Simulation summary

crystal & space group & system & functional & remark & result \\
\hline
Y2Se2Te & Immm & - & LDA & - & volume per atom 29.8 Å³/atom \\
orthorhombic silver gallium sulfide (AgGaS2) & No. 31 & (010) slab, 15.8 Å film & r2SCAN & - & surface formation energy 0.31 J m⁻² \\
rhombohedral zirconium silver sulfide Zr3Ag3S8 & No. 166 & - & r2SCAN & - & electronic DOS in a window of about ±0.4 eV centered on the Fermi energy 0.280 states/eV per atom \\
Fe3B2 & P4/mbm & (101) surface, 5.0 Å film & HSE06 & doubtful & E_vac − EF 4.20 eV \\
monoclinic CaB2N3H13 & No. 14 & substitutional carbon impurity at the nitrogen site (C_N) (site 3 of 3), 1 in 12 & r2SCAN+D3(BJ) & - & total magnetization of the cell 1 Bohr magnetons \\
tetragonal palladium silicide (Pd2Si) & No. 129 & (100) slab, 3.7 Å film & TM & doubtful: it includes the strain energy of another functional's geometry & surface formation energy 1.65 J m⁻² \\
MgIrGe & P4/nmm & - & r2SCAN & - & lattice parameter along the a axis 4.102 angstrom; c-axis length 6.112 angstrom; ρ_calc 9.338 g/cm^3; ⟨dNN⟩ 2.598 angstrom; shortest nearest-neighbor distance 2.530 angstrom \\
rhombohedral Ca4Ag3Bi intermetallic & No. 166 & - & PET-OMat-S (machine-learned potential) & - & C44 17.42 GPa; Poisson's ratio (Voigt–Reuss–Hill average) 0.291; polycrystalline P-wave velocity 3.273 km s⁻¹; polycrystalline transverse sound velocity 1.778 km s⁻¹; Debye temperature from elastic wave velocities 196.1 K \\